First-principles data

With AM05+SOC, we obtain for CsMnF6 in R-3m, rhombohedral (on the lattice of CsReF6) a magnetic moment of 0.25 μB/atom. With LDA, we obtain for OsF6 in R-3, rhombohedral a magnetic moment of 0.29 μB/atom. With HISS, we obtain for IrCo5Ag2 in Amm2, orthorhombic a magnetic moment of 1.34 μB/atom. Calculations on MnGeI4 in C2/m, monoclinic with r2SCAN+rVV10 yield a magnetic moment of 0.83 μB/atom. With rSCAN, we obtain for FeTiAs in P-62m, hexagonal (remark: doubtful: it relaxed to a cell whose proportions differ from the given one's by over 8%) a magnetic moment of 0.71 μB/atom. With GAM, we obtain for CoNi3Cu4 in I4/mmm, tetragonal (at 15 GPa) a magnetic moment of 0.34 μB/atom. With LDA, we obtain for FeAu2Ag6 in C2/m, monoclinic a magnetic moment of 0.33 μB/atom. With optB88-vdW, we obtain for Ir2CoPdSi2 in P3m1, trigonal (-1% biaxial strain in the (0001) plane) a magnetic moment of 0.13 μB/atom.